Formula; Space group; Functional; Result
Co3(C2O4)(SeO3)2; C2/m; hybrid DFT (HSE06); "free path beyond which half of the heat is carried at 300 K by the Boltzmann equation in HSE06 20.2 nm; share of the heat-carrying phonons' scattering that is by four-phonon collisions at 300 K by the Boltzmann equation in HSE06 20.6 %"
WLaB₄; P6/mmm, No. 191; hybrid DFT (HSE06); "free path beyond which half of the heat is carried at 300 K by the Boltzmann equation in HSE06 65.8 nm; share of the heat-carrying phonons' scattering that is by four-phonon collisions at 300 K by the Boltzmann equation in HSE06 12.5 %"
FeCrO3; Pna21; hybrid DFT (HSE06); "free path beyond which half of the heat is carried at 300 K by the Boltzmann equation in HSE06 56.4 nm; share of the heat-carrying phonons' scattering that is by four-phonon collisions at 300 K by the Boltzmann equation in HSE06 4.4 %"
InCu₃O₆; Cmmm, No. 65; hybrid DFT (HSE06); "free path beyond which half of the heat is carried at 300 K by the Boltzmann equation in HSE06 105.3 nm; share of the heat-carrying phonons' scattering that is by four-phonon collisions at 300 K by the Boltzmann equation in HSE06 12.3 %"
CuLi₂Sb; P6₃/mmc, No. 194; hybrid DFT (HSE06); "free path beyond which half of the heat is carried at 300 K by the Boltzmann equation in HSE06 28.4 nm; share of the heat-carrying phonons' scattering that is by four-phonon collisions in HSE06 at 300 K 15 %"